We ran PBEsol on Co3Pt2Ni3 intermetallic (P-4m2) (-1% isotropic strain within the (001) plane) and found that its net moment is 0.99 μB per atom.
We ran PBEsol on the indium aluminum oxide InAlO3 (R3c) (+2% isotropic strain within the (0001) plane) and found that its hole mass (harmonic mean over directions) is 1.997 m_e, its energy relative to the unstrained cell is 10.93 meV/atom and its mean in-plane stress, positive in tension is 8.671 GPa.